Compound  Case  Functional  Remark  Result
GaAs (F-43m) with Sc on 3.12% of the Ga sites (6.9×10²⁰ cm⁻³)  periodic array of neutral dopants, at the undoped r2SCAN lattice  r2SCAN  -  average linear lattice strain if the cell were allowed to relax 0.284 %; linear lattice dilation per unit dopant density 4.13 Å^3
GaAs (space group F-43m) doped with Tl to 1.4×10²¹ cm⁻³ (6.25% substitution of Ga)  periodic dopants in charge state q = 0, undoped lattice parameters from r2SCAN  r2SCAN  -  average linear lattice strain if the cell were allowed to relax 0.627 %; linear lattice dilation per unit dopant density 4.57 Å^3
wurtzite CdS (P6₃mc) with an Ga-for-Cd substitution of 6.25%, 1.2×10²¹ per cm³  periodic dopants (q = 0), undoped r2SCAN+rVV10 cell  r2SCAN  not checked against measurements  average linear lattice strain if the cell were allowed to relax -0.129 %; lattice strain Δc/c₀ at zero stress -0.174 %; in-plane lattice strain (⊥ c) on relaxing the cell -0.107 %; linear lattice dilation per unit dopant density -1.03 Å^3; theoretical strain-only band gap change ΔE$_{g}$ on doping 0.011 eV
2H-WSe$_{2}$ (P63/mmc) substitutionally doped with titanium to 6.7×10²⁰ cm⁻³ (4.17% of the tungsten sites)  bulk layered solid, periodic dopant array in the neutral charge state, lattice constrained to that of the undoped solid (r2SCAN+rVV10)  r2SCAN+rVV10  not checked against measurements; rough, as the carriers share unlike valleys  average linear lattice strain if the cell were allowed to relax 0.002 %; lattice strain Δc/c₀ at zero stress -0.724 %; in-plane lattice strain (⊥ c) on relaxing the cell 0.365 %; linear lattice dilation per unit dopant density 0.03 Å^3; theoretical strain-only band gap change ΔE$_{g}$ on doping -0.038 eV